clean Cu2O(111) with adsorbed OH, undissociated, 0.81 molecules/nm² by RPBE-D3//r2SCAN+rVV10 (remark: not checked against measurements; the gap nearly closes, so it's sensitive to the cell and method; distant slab atoms move, so it may depend on the cell's size; the surface is metastable, as it has a lower form) -> adsorption energy, defined as E(adsorbate/surface) − E(surface) − E(free adsorbate) -2.89 eV